Calculated properties

Formula	Symmetry	Case	Functional	Remark	Result
Ta3InB2	P63/mmc	Hf substituting for Ta (3-fold site), 1 in 18	vdW-DF3-opt2	-	D(E) averaged from about 0.4 eV below to about 0.4 eV above EF 0.299 states/eV per atom
Nb5PbTa3	Imm2	-	DFT (PBEsol)	doubtful: the cells may differ in a second way, such as a distortion that only some of them made, so their differences needn't come from the stated change	D(E) averaged from about 0.4 eV below to about 0.4 eV above EF 0.944 states/eV per atom; excess enthalpy over a mechanical mixture of I4/mmm Nb8Pb and I4/mmm Ta8Pb -0.029 meV/atom
GaSe2TeY4	P2/m	Ga_Se[0] (site 2 of 2), calculated in a cell of 32 atoms	r2SCAN meta-GGA	-	D(E) averaged from about 0.4 eV below to about 0.4 eV above EF 0.346 states/eV per atom
CGe7	Pm	P_Ge (site 3 of 7), 1 out of 28	HSE12s	-	D(E) averaged from about 0.4 eV below to about 0.4 eV above EF 0.096 states/eV per atom
Al4IrPt2	C2/m	-	vdW-DF-C09	-	D(E) averaged from about 0.4 eV below to about 0.4 eV above EF 0.144 states/eV per atom
Al2Ga2N2PSb	Amm2	-	r2SCAN meta-GGA	-	D(E) averaged from about 0.4 eV below to about 0.4 eV above EF 0.142 states/eV per atom; excess enthalpy over a mechanical mixture of Amm2 Ga4N2PSb and Amm2 Al4N2PSb 7.366 meV/atom
Si8Ti7V	Pmmm	Ge_Si (next to 4 Si, 7 Ti and 1 V), 1 out of 16	r2SCAN meta-GGA	-	D(E) averaged from about 0.4 eV below to about 0.4 eV above EF 0.581 states/eV per atom
AlNb	P4/nmm	-	DFT-LDA	-	D(E) averaged from about 0.4 eV below to about 0.4 eV above EF 0.711 states/eV per atom
CGaNb2 MAX phase	-	Ge_C, 1 out of 8	DFT (PBEsol)	-	D(E) averaged from about 0.4 eV below to about 0.4 eV above EF 0.446 states/eV per atom
Al3C	R-3m	Ga_Al (12-fold site), 1 out of 21	TASK	-	D(E) averaged from about 0.4 eV below to about 0.4 eV above EF 0.211 states/eV per atom
Ag2Cu5Ni	Pmmm	-	DFT (PBEsol)	-	D(E) averaged from about 0.4 eV below to about 0.4 eV above EF 0.443 states/eV per atom
CaPb3	Pm-3m	-	rev-vdW-DF2	doubtful	D(E) averaged from about 0.4 eV below to about 0.4 eV above EF 0.493 states/eV per atom
Gd3Ag3SiGe2	P-6	-	HSE06 hybrid DFT	-	D(E) averaged from about 0.4 eV below to about 0.4 eV above EF 0.133 states/eV per atom; spin polarization P close to the Fermi level 4.43 %; max. atomic spin moment ms 7.089 Bohr magnetons
La2Pt4AlGe3	P-4m2	-	DFT (PBEsol)	-	D(E) averaged from about 0.4 eV below to about 0.4 eV above EF 0.564 states/eV per atom
Ag5CdSr6Y3	C2/m	far configuration	r2SCAN meta-GGA	-	D(E) averaged from about 0.4 eV below to about 0.4 eV above EF 0.885 states/eV per atom; energy of the pair relative to the two isolated defects -0.015 eV
NbSnTa	I4mm	V_Nb[0], calculated in a cell of 27 atoms	r2SCAN+SOC	-	D(E) averaged from about 0.4 eV below to about 0.4 eV above EF 0.508 states/eV per atom